Na3As-type trisodium phosphide by r²SCAN => formation energy per atom -0.47 eV per atom [lab value: formation enthalpy -32 kcal/mol (Na3As type)]
spinel cadmium iron oxide by r²SCAN => formation energy per atom -1.52 eV per atom [lab value: formation enthalpy -1069.8 kJ/mol]
AgBTe2 (I-42d) by r²SCAN => formation energy per atom 0.14 eV per atom
LaCu (Pnma) by r²SCAN => formation energy per atom -0.16 eV per atom
LuTaN2 (P63/mmc) by r²SCAN => formation energy per atom -1.73 eV per atom
Li4Co3Ti3Sb2O16 (Cm) by r²SCAN+U+rVV10 => formation energy per atom -2.26 eV per atom
rocksalt hafnium(III) nitride (Fm-3m) by r²SCAN => formation energy per atom -1.88 eV per atom [lab value: formation enthalpy -88.2 kcal/mol (B1, 298 K)]
Sr2Pd4As3 (I-4m2) by r²SCAN => formation energy per atom -0.89 eV per atom